DFT results

* ZrHf3Sc4N8 (space group #166), P_N (next to 2 Hf, 3 Sc and 1 Zr), substituted fraction x = 1/16: optB88-vdW mean density of states in a window of roughly ±0.4 eV centred on EF 0.241 states/eV per atom
* PdPt2Si4 (space group #166), Au_Pt, substituted fraction x = 1/8: r2SCAN mean density of states in a window of roughly ±0.4 eV centred on EF 0.291 states/eV per atom
* ordered Ba0.75Sr0.25Mg (space group #123), Va_Mg^{0} (8-fold site), 32-atom supercell: SCAN+rVV10 mean density of states in a window of roughly ±0.4 eV centred on EF 0.973 states/eV per atom
* Nb5Te4 (space group #87), Na_Nb (12-fold site), substituted fraction x = 1/15: HSE06 mean density of states in a window of roughly ±0.4 eV centred on EF 0.504 states/eV per atom
* Mo5B2As (space group #140): PBEsol mean density of states in a window of roughly ±0.4 eV centred on EF 0.683 states/eV per atom, Hill shear modulus 115.3 GPa, E_VRH 304.1 GPa, elastic stiffness coefficient c11 450.6 GPa, elastic stiffness coefficient c12 178.8 GPa, elastic stiffness coefficient c13 231.0 GPa
* B2 RhGa (space group Pm-3m), neutral Ga vacancy, 32-atom cell: OFR2 mean density of states in a window of roughly ±0.4 eV centred on EF 0.253 states/eV per atom
* ZnCoSb (space group #216): rMS-RPBEl mean density of states in a window of roughly ±0.4 eV centred on EF 0.728 states/eV per atom
* AlFe2Ba3O9 (space group #164), Sr_Ba (site 2 of 2), substituted fraction x = 1/9: SCAN+rVV10 mean density of states in a window of roughly ±0.4 eV centred on EF 0.221 states/eV per atom, electron spin polarization in an energy window around EF 16.38 %, total magnetization of the cell 21.04 μB, highest spin magnetic moment among all atomic sites 3.855 μB
* MoW6Ta (space group #65), Cr_Mo, substituted fraction x = 1/4: r²SCAN+rVV10 mean density of states in a window of roughly ±0.4 eV centred on EF 0.385 states/eV per atom
* AuMg7 (space group #225): OFR2 (remark: doubtful) mean density of states in a window of roughly ±0.4 eV centred on EF 0.481 states/eV per atom
* C15 NbCo2 (space group Fd-3m), Ti substituting for Co, 1 in 16: rSCAN (remark: doubtful: the average over energy may be far from the value at the Fermi level itself, and can even change the other way) mean density of states in a window of roughly ±0.4 eV centred on EF 1.382 states/eV per atom
* damiaoite (In2Pt), Si_Pt, 12.5% Si doping: PBEsol mean density of states in a window of roughly ±0.4 eV centred on EF 0.367 states/eV per atom